{"formula": "Cu6La6O17", "sg": "P312, trigonal", "xc": "r²SCAN", "11 component of the elastic stiffness tensor in Voigt notation [GPa]": 195, "12 component of the elastic stiffness tensor in Voigt notation [GPa]": 105, "13 component of the elastic stiffness tensor in Voigt notation [GPa]": 92.3, "33 component of the elastic stiffness tensor in Voigt notation [GPa]": 195, "44 component of the elastic stiffness tensor in Voigt notation [GPa]": 58.2, "15 component of the elastic stiffness tensor in Voigt notation [GPa]": -9.7}
{"formula": "MgVPd4", "sg": "P4/mmm", "xc": "r²SCAN", "11 component of the elastic stiffness tensor in Voigt notation [GPa]": 245, "12 component of the elastic stiffness tensor in Voigt notation [GPa]": 68.4, "13 component of the elastic stiffness tensor in Voigt notation [GPa]": 127, "33 component of the elastic stiffness tensor in Voigt notation [GPa]": 189, "44 component of the elastic stiffness tensor in Voigt notation [GPa]": 82.7, "66 component of the elastic stiffness tensor in Voigt notation [GPa]": 30.9}